Simulation summary

According to r²SCAN, O12Ru2Sr4TaW [P-1] has a maximum local moment m_max of 0.49 Bohr magnetons, a saturation magnetization of 0.05 T, a magnitude of the spin polarisation P at the Fermi energy of 99 % and a magnetic energy difference ΔE = E_other − E_FM (lowest-energy other order) of 22.3 meV per magnetic atom.